At the r2SCAN+rVV10 level, VN$_3$S$_2$Cl$_2$ (space group P-1, triclinic) shows a gap slope with pressure of -80.2 meV/GPa, a calculated gap slope with log volume of 1.36 eV, a calculated least direct gap slope with log volume of 0.94 eV and a hydrostatic bulk modulus of 16.9 GPa.
At the r2SCAN+rVV10 level, TaRb$_2$Te$_3$ (space group P-1, triclinic) shows a gap slope with pressure of -25.3 meV/GPa, a calculated gap slope with log volume of 0.34 eV, a calculated least direct gap slope with log volume of 0.97 eV and a hydrostatic bulk modulus of 13.6 GPa.
According to r²SCAN, CaGeIrO6 (space group P-31c) has a gap slope with pressure of -6.4 meV/GPa, a calculated gap slope with log volume of 0.68 eV, a calculated least direct gap slope with log volume of 0.06 eV, a log moment slope with log volume of 0.08 and a hydrostatic bulk modulus of 107 GPa.
According to r2SCAN+rVV10, Ga$_3$Ag$_3$SiSe$_8$ (space group P-4, tetragonal) has a gap slope with pressure of 54.3 meV/GPa, a calculated gap slope with log volume of -2.75 eV, a calculated least direct gap slope with log volume of -3.12 eV and a hydrostatic bulk modulus of 50.5 GPa.
According to r²SCAN, Hf2Fe2CoRhAl2 (space group P-4m2) has a gap slope with pressure of 0.2 meV/GPa, a calculated gap slope with log volume of -0.05 eV, a calculated least direct gap slope with log volume of -0.09 eV and a hydrostatic bulk modulus of 196 GPa.
According to r²SCAN, SrGeSeO6 (space group P-31c) has a gap slope with pressure of 53.8 meV/GPa, a calculated gap slope with log volume of -6.10 eV, a calculated least direct gap slope with log volume of -6.14 eV and a hydrostatic bulk modulus of 113 GPa.
At the r²SCAN level, KGaP2O7 (space group P21/c) shows a gap slope with pressure of 66.0 meV/GPa, a calculated gap slope with log volume of -4.28 eV and a hydrostatic bulk modulus of 64.9 GPa.
At the r2SCAN+U level, WCoCa$_2$O$_6$ (space group R3, rhombohedral) shows a gap slope with pressure of -42.7 meV/GPa, a calculated gap slope with log volume of 5.41 eV, a calculated least direct gap slope with log volume of 3.61 eV, a log moment slope with log volume of 0.01 and a hydrostatic bulk modulus of 127 GPa.
According to r2SCAN+U, K2NaFeO3 (space group Cmme) has a gap slope with pressure of 58.8 meV/GPa, a calculated gap slope with log volume of -3.47 eV, a calculated least direct gap slope with log volume of -3.50 eV, a log moment slope with log volume of 0.07 and a hydrostatic bulk modulus of 59.0 GPa.
At the r2SCAN+U level, SnHfFe$_2$O$_6$ (space group P1, triclinic) shows a gap slope with pressure of 14.1 meV/GPa, a calculated gap slope with log volume of -2.62 eV, a calculated least direct gap slope with log volume of -3.44 eV, a log moment slope with log volume of 0.08 and a hydrostatic bulk modulus of 186 GPa.
At the r2SCAN+rVV10 level, (H$_3$O)$_2$C$_2$O$_2$N$_8$ (space group C2/m, monoclinic) shows a gap slope with pressure of -52.1 meV/GPa, a calculated gap slope with log volume of 1.25 eV, a calculated least direct gap slope with log volume of 1.25 eV and a hydrostatic bulk modulus of 24.1 GPa.
According to r²SCAN, Al$_6$Cd$_4$O$_{12}$S (space group I-43m, cubic) has a gap slope with pressure of 40.2 meV/GPa, a calculated gap slope with log volume of -4.36 eV, a calculated least direct gap slope with log volume of -5.40 eV and a hydrostatic bulk modulus of 109 GPa.
According to r²SCAN, W$_2$Ba$_6$ON$_6$ (space group R-3, rhombohedral) has a gap slope with pressure of 1.8 meV/GPa, a calculated gap slope with log volume of -0.09 eV, a calculated least direct gap slope with log volume of 0.08 eV and a hydrostatic bulk modulus of 53.5 GPa.
At the r²SCAN level, Sr4Rh2ZrO9 (space group P321) shows a gap slope with pressure of 10.2 meV/GPa, a calculated gap slope with log volume of -1.12 eV, a calculated least direct gap slope with log volume of -0.96 eV and a hydrostatic bulk modulus of 110 GPa.
At the r²SCAN level, Cs2CdV2O6Cl2 (space group Cm) shows a gap slope with pressure of 18.3 meV/GPa, a calculated gap slope with log volume of -0.41 eV, a calculated least direct gap slope with log volume of -0.19 eV and a hydrostatic bulk modulus of 22.6 GPa.
At the r2SCAN+rVV10 level, C$_{26}$H$_{22}$N$_4$O$_{10}$Zn$_2$ (space group P-1, triclinic) shows a gap slope with pressure of -49.8 meV/GPa, a calculated gap slope with log volume of 0.96 eV, a calculated least direct gap slope with log volume of 0.92 eV and a hydrostatic bulk modulus of 19.3 GPa.